{"compound": "Ag₃As₂O₈", "space_group": "P1, no. 1", "method": "r2SCAN", "effective density of states in the valence band at 300 K [cm⁻³]": 1.5e+20, "E(VB) − E(VB−1) in the spin channel of the valence-band maximum [eV]": 0.16, "energy offset to the valence-band maximum of the other spin channel [eV]": 0.10}
{"compound": "AgHfIn", "space_group": "Cmcm, no. 63", "method": "r2SCAN", "resistivity–mean free path product along the worst axis [×10⁻¹⁶ Ω m²]": 38.4}
{"compound": "C₂CeO₆", "space_group": "I4̄2d, no. 122", "method": "r2SCAN", "energy above the hull (EAH) [meV per atom]": 0.0, "cohesive energy E_c [eV atom⁻¹]": 6.18, "density [g cm⁻³]": 4.13}
{"compound": "B₄NbY", "space_group": "Immm, no. 71", "method": "r2SCAN", "atomic volume [Å^3/atom]": 10.4}
{"compound": "C₂₀F₈I₂O₂", "space_group": "P2₁/c, no. 14", "method": "r2SCAN+rVV10", "computed min. direct gap [eV]": 1.40, "bandgap calculated with spin–orbit coupling (SOC) [eV]": 1.21}
{"compound": "Pd₅Si", "space_group": "C2/m, no. 12", "method": "r2SCAN", "zz component of the Si electric-field-gradient tensor in its principal axis system [×10²¹ V/m²]": 1.74, "EFG asymmetry parameter η at the Si site": 0.66}
{"compound": "Fe₁₅Ni", "space_group": "Pm3̄m, no. 221", "method": "r2SCAN+SOC", "total spin magnetisation (μ₀M_spin) [T]": 2.53}
{"compound": "Cs2PbMnCl6", "space_group": "Fm-3m", "method": "r2SCAN+U+rVV10", "ΔE_f [eV atom⁻¹]": -1.87}
{"compound": "Cr₃Ir₄Ni", "space_group": "I4/mmm, no. 139", "method": "r2SCAN", "DOS at E_F [per eV per atom]": 1.00}
{"compound": "Ba₂O₁₀Ta₂Te", "space_group": "Pbca, no. 61", "method": "r2SCAN", "shortest Ta–O bond length [angstrom]": 1.81, "shortest Te–O bond length [angstrom]": 1.90, "shortest Ba–O bond length [angstrom]": 2.74}
{"compound": "Ca2Zn4InAl3", "space_group": "P-4m2", "method": "r2SCAN", "DOS at E_F [per eV per atom]": 0.34}
{"compound": "AuPdSr₂", "space_group": "P2₁/m, no. 11", "method": "r2SCAN", "stiffness coefficient c46 [GPa]": -0.1}
{"compound": "YNbPt2Sn2", "space_group": "Pmn21", "method": "r2SCAN", "electron m* (∥ c) [mₑ]": 0.54, "electron mass parallel to the a-axis [mₑ]": 0.71, "m_e* along b [mₑ]": 2.0}
{"compound": "Bi₂Pt₂Sr", "space_group": "P2₁/m, no. 11", "method": "r2SCAN+rVV10", "intensity reflection coefficient at 450 nm [%]": 40, "intensity reflection coefficient at 550 nm [%]": 46, "intensity reflection coefficient at 633 nm [%]": 50, "intensity reflection coefficient at 650 nm [%]": 52}
{"compound": "ordered Ba₀.₅Ca₂.₅Ag", "space_group": "Immm, no. 71", "method": "r2SCAN", "stiffness coefficient c11 [GPa]": 25.1, "stiffness coefficient c12 [GPa]": 16.9, "stiffness coefficient c13 [GPa]": 17.2, "stiffness coefficient c22 [GPa]": 34.6, "stiffness coefficient c23 [GPa]": 19.9, "stiffness coefficient c33 [GPa]": 24.5}
{"compound": "InLa₂Ni₄Sn₃", "space_group": "P4̄m2, no. 115", "method": "r2SCAN", "ratio of absorption cross-section to particle volume for a small sphere suspended in water at wavelengths of 400 to 700 nm [μm²/μm³]": 21, "ratio of absorption cross-section to particle volume for a small sphere suspended in water at wavelengths of 700 to 1350 nm [μm²/μm³]": 8.0}